Formula  Space group  Functional  Cell volume per atom [Å3/atom]
orthorhombic Hg3STe2  Cmc2_1, no. 36  PBEsol  31.1
Ta2CrFeRu2  C2/m  SevenNet-l3i5 (machine-learned potential)  14.5
hexagonal MnFe  P-6m2, no. 187  PET-OMat-S (machine-learned potential)  10.4
Cs4TlCl5  I4  PBEsol  39.2